{"formula": "Cu2 Rh1 W1", "sg": "P4/mmm", "xc": "SG4", "atomic volume [Å^3/atom]": 13.1}
{"formula": "Al2 As1 In2 P1 Sb2", "sg": "Fmm2", "case": "-2% [100] uniaxial strain", "xc": "DFT (r2SCAN)", "atomic volume [Å^3/atom]": 27.7}
{"formula": "La4 O8 Pd3", "sg": "I4/mmm", "case": "(001) biaxial strain, ε = -0.8%", "xc": "PBEsol+DMFT", "largest paramagnetic-state d-shell local moment at long times [μ_B]": 0.218, "max. instantaneous d moment [μ_B]": 0.948, "quasiparticle mass renormalisation": 1.766}
{"formula": "CIN", "sg": "R3m", "case": "at 4 GPa", "xc": "HSE06+D3", "calculated bandgap [eV]": 5.15}
{"formula": "O2 Rb1 Sc1", "sg": "P63/mmc", "case": "at p = 1.5 GPa", "xc": "hybrid DFT (HSE06)", "(V − V_0)/V_0 [%]": -1.389}
{"formula": "Ca1 F6 Mn1", "sg": "R-3", "case": "-3% [0001] uniaxial strain", "xc": "hybrid DFT (HSE06)", "average transverse strain [%]": 1.482}
{"formula": "Cr1 Ni5", "sg": "Cmmm", "case": "at the lattice parameters of WNi5", "xc": "DFT (PBEsol)", "remark": "without LO-TO splitting", "ω_max(Γ) [1/cm]": 257}
{"formula": "Ir1 Si2", "sg": "P-62m", "xc": "SG4", "atomic volume [Å^3/atom]": 13.5}